We ran DFT (PBE) on Ti₂CN in No. 123 and found that its B_0 is 266 GPa.

When CsCl-type FeRh is calculated with DFT (r2SCAN), the B_0 is 217 GPa.

When PtFe₅ in No. 65 is calculated with EAM (force field), the B_0 is 223 GPa.

We ran SevenNet-0 (machine-learned potential) on FeNi₃B₄ in No. 8 and found that its B_0 is 257 GPa.

When CsCl-type BeCo is calculated with DFT (PBE), the B_0 is 198 GPa.

When Ga₃P₂Sb in No. 119 is calculated with DFT (PBEsol), the B_0 is 71 GPa.

We ran PET-MAD-S 1.6 (machine-learned potential) on Au4NBr in I-4m2 and found that its B_0 is 92 GPa.

We ran PET-OMat-S (machine-learned potential) on ErVO₃ in No. 221 and found that its B_0 is 180 GPa.

When Sc₂SeTe₂ in No. 166 is calculated with DFT-LDA, the B_0 is 36 GPa.

When B₂AlAs₃ in No. 44 is calculated with SevenNet-l3i5 (machine-learned potential), the B_0 is 76 GPa.

When zinc-blende GaN in F-43m is calculated with SevenNet-0 (machine-learned potential), the B_0 is 183 GPa. In the lab, GaN (4-coordinated) shows a bulk modulus of 189 GPa.

When PbFe₂SnO₆ in No. 146 is calculated with PET-OMat-S (machine-learned potential), the B_0 is 128 GPa.